When the (010) surface of FeSeS in P21/c (11.0 Å film) is calculated with r2SCAN+rVV10, the CBM depth below vacuum is 4.85 eV.